First-principles data

| Crystal | Space group | System | Method | Remark | Result |
|---|---|---|---|---|---|
| SrMgPt2Sn | I-4m2, #119 | - | DFT (r2SCAN) | metallic, and in good metals electrons carry most of the heat | electronic thermal conductivity by Wiedemann Franz at 300 K 51 W/(m K); bulk over shear modulus 3.36; longitudinal sound speed 3.70 km/s; transverse sound speed 1.71 km/s; mean sound speed 1.93 km/s; Debye temperature 204 K; minimum lattice thermal conductivity 0.50 W/(m K) |
| K2AtF | P4/nmm, #129 | - | r²SCAN shifted to the HSE06 gap with spin–orbit coupling | - | refractive index at 589 nm (across c) 1.79; refractive index at 589 nm (along c) 1.76 |
| C20H30Li2N2O12 | P-1 | - | r²SCAN+rVV10 | - | electron density of states mass 16 m_e; effective density of conduction states at 300 K 1.5e+21 per cm³; distance to the next conduction band 1.23 eV; hole mass 13 m_e; hole density of states mass 10 m_e; effective density of valence states at 300 K 8.3e+20 per cm³ |
| Tl2InAlF6 | R-3, #148 | - | DFT (r2SCAN) | - | distance to the next valence band 1.87 eV |
| AgInAlSe4 | I-4, #82 | - | r²SCAN+rVV10 | - | electrons per atom (filled shells, Ag 4d) 9.7; band centre from the Fermi level (filled shells, Ag 4d) -3.42 eV; electrons per atom (filled shells, In 5s) 1.0; band centre from the Fermi level (filled shells, In 5s) -5.77 eV; electrons per atom (filled shells, In 5p) 1.6; electrons per atom (filled shells, Al 3p) 1.7 |
| Rb2GeBr5Cl | I4mm | - | r²SCAN+rVV10 | - | mean Bader charge (Rb) 0.87 e; mean Bader charge (Ge) 1.58 e; mean Bader charge (Br) -0.54 e; mean Bader charge (Cl) -0.62 e |
| MgRuPtGa | Pmmm, #47 | ruthenium-99 Mössbauer spectra | DFT (r2SCAN) | - | isomer shift against Ru metal (Ru) -0.62 mm/s; quadrupole coupling (Ru) 0.22 mm/s; field gradient Vzz (Ru) 2.82 ×10²¹ V/m²; field gradient's asymmetry (Ru) 0.59 |
| C10H12O4 | P21, #4 | - | r²SCAN+rVV10 | - | hole mass (at 2° from a) 5.6 m_e; hole mass (at 2° from the normal to the ab plane) 11 m_e; hole mass (along b) 19 m_e |
| Ta4Rh5Ir4 | I4/m, #87 | - | DFT (r2SCAN) | - | unscreened plasma energy of free electrons 2.92 eV; least unscreened plasma energy over polarisations 2.79 eV; lowest plasmon 13.98 eV; sunlight absorbed by an opaque piece 39 %; daylight through a 10 nm film 13 %; width of hyperbolic range 0.00 eV |
| La3Ag2Au | Cmmm | - | DFT (r2SCAN) | - | states at the Fermi level 0.76 per eV per atom |
| Sn2SeS | Pmc21, #26 | - | r²SCAN+rVV10 | - | electron effective mass 0.26 electron masses |
| Sr3Pd8Au | R-3m, #166 | - | DFT (r2SCAN) | - | volume 19.6 Å³ per atom |